Calculated properties

Measurements on V2O5 (Pmmn) find a density of 3.357 g/cm³. Within r2SCAN+U, V<sub>2</sub>O<sub>5</sub> (C2/m) is found to have a crystallographic density D<sub>x</sub> of 2.98 g/cm^3 and a ΔE vs. competing phases of 40 meV per atom.
Within DFT-PBEsol, KPdTe (Pnma) is found to have a crystallographic density D<sub>x</sub> of 5.02 g/cm^3, a ΔE vs. competing phases of 42 meV per atom and a density of states at the Fermi level of 0.28 per eV per atom.
Within DFT (r2SCAN), Zr<sub>3</sub>B<sub>4</sub>Se (P-6m2) is found to have a crystallographic density D<sub>x</sub> of 6.59 g/cm^3, a ΔE vs. competing phases of 62 meV per atom, a cohesive energy of 6.67 eV atom⁻¹ and a density of states at the Fermi level of 0.12 per eV per atom.
TiMo<sub>4</sub>N<sub>3</sub> (P2<sub>1</sub>/m) was studied in DFT (r2SCAN), where its crystallographic density D<sub>x</sub> equals 8.61 g/cm^3, its cohesive energy equals 5.91 eV atom⁻¹ and its density of states at the Fermi level equals 0.468 per eV per atom.
ScTi<sub>3</sub>B<sub>6</sub> (Amm2) was studied in DFT (r2SCAN), where its crystallographic density D<sub>x</sub> equals 4.30 g/cm^3, its ΔE vs. competing phases equals 63 meV per atom, its cohesive energy equals 6.46 eV atom⁻¹ and its density of states at the Fermi level equals 0.33 per eV per atom.
CuScTe<sub>2</sub> (P3m1) was studied in r2SCAN+rVV10, where its crystallographic density D<sub>x</sub> equals 5.91 g/cm^3, its ΔE vs. competing phases equals 36 meV per atom and its cohesive energy equals 4.23 eV atom⁻¹.
Within DFT (r2SCAN), In<sub>5</sub>GaSn (Pbcm) is found to have a crystallographic density D<sub>x</sub> of 7.06 g/cm^3, a cohesive energy of 2.54 eV atom⁻¹ and a density of states at the Fermi level of 0.43 per eV per atom.
Experimentally, CuTe (Pmmn) has a cohesive energy of 578 kJ/mol, or 3 eV per atom (heats of formation). Experimentally, CuTe (orthorhombic, Pmmn) has a density of 7.09 g/cm³ (298 K). Within r2SCAN+rVV10, CuTe (P4/nmm) is found to have a crystallographic density D<sub>x</sub> of 7.00 g/cm^3, a ΔE vs. competing phases of -2 meV per atom, a cohesive energy of 3.39 eV atom⁻¹ and a density of states at the Fermi level of 0.51 per eV per atom.
Ta<sub>2</sub>S (P6<sub>3</sub>/mmc) was studied in optB86b-vdW, where its crystallographic density D<sub>x</sub> equals 13.30 g/cm^3, its ΔE vs. competing phases equals 66 meV per atom and its density of states at the Fermi level equals 0.64 per eV per atom.
Within DFT (r2SCAN), Cu3SeS2 (Imm2) is found to have a crystallographic density D<sub>x</sub> of 5.10 g/cm^3, a ΔE vs. competing phases of 17 meV per atom, a cohesive energy of 3.60 eV atom⁻¹ and a density of states at the Fermi level of 0.81 per eV per atom.
La<sub>2</sub>TiIr<sub>4</sub>Si<sub>3</sub> (P-4m2) was studied in DFT (r2SCAN), where its crystallographic density D<sub>x</sub> equals 10.89 g/cm^3, its cohesive energy equals 6.58 eV atom⁻¹ and its density of states at the Fermi level equals 0.47 per eV per atom.
Within DFT (r2SCAN), CaZrN<sub>2</sub> (R-3m) is found to have a crystallographic density D<sub>x</sub> of 4.98 g/cm^3, a ΔE vs. competing phases of -158 meV per atom and a cohesive energy of 6.10 eV atom⁻¹.